DFT results

* ZrSeTe, sheet, +1% uniaxial strain in its plane, at right angles to a shortest lattice vector: GGA-PBEsol average nearest-neighbor distance 2.735 angstrom, z$_{max}$ − z$_{min}$ of the atomic positions 3.366 angstrom, minimum first-shell distance around Te 2.897 angstrom, d$_{max}$ from Te to its first coordination shell 2.903 angstrom, lateral strain ε$_{lat}$ (in-plane) -0.175 %
* rock-salt NaF in Fm-3m, +2% biaxial strain in the (111) plane, other dimensions held: GGA-PBE average nearest-neighbor distance 2.380 angstrom, minimum first-shell distance around Na 2.380 angstrom, d$_{max}$ from Na to its first coordination shell 2.380 angstrom
* La2C3 in I-43d, -1.5% uniaxial strain along [111], other dimensions held: GGA-PBE (remark: doubtful: the cells may differ in a second way, such as a distortion that only some of them made, so their differences needn't come from the stated change) average nearest-neighbor distance 1.870 angstrom
* rhombohedral As$_{3}$BiMg$_{6}$ in R-3m, +1.5% biaxial strain in the (0001) plane, other dimensions held: GGA-PBEsol average nearest-neighbor distance 2.711 angstrom, minimum first-shell distance around Bi 2.960 angstrom, d$_{max}$ from Bi to its first coordination shell 2.960 angstrom
* rhombohedral CdGa$_{2}$O$_{6}$Zn$_{2}$ in R3m, on the lattice of CdZn2In2O6: GGA-PBEsol average nearest-neighbor distance 2.063 angstrom, average distance from the Ga site to the atoms in its nearest-neighbour shell 2.110 angstrom
* clinopyroxene MgGeO3 in C2/c, +3.6% uniaxial strain along [001], other dimensions held: GGA-PBEsol average nearest-neighbor distance 1.817 angstrom, d$_{max}$ from Ge to its first coordination shell 1.836 angstrom
* InGaS2, sheet, -1% biaxial strain in its plane: GGA-PBEsol average nearest-neighbor distance 2.424 angstrom, z$_{max}$ − z$_{min}$ of the atomic positions 4.964 angstrom, minimum first-shell distance around Ga 2.371 angstrom, d$_{max}$ from Ga to its first coordination shell 2.605 angstrom
* Fe3Pd2 in I4/mmm, on the lattice of Fe3Ni2: GGA-PBEsol average nearest-neighbor distance 2.383 angstrom, mean Pd-site bond distance (CN = 14) 2.610 angstrom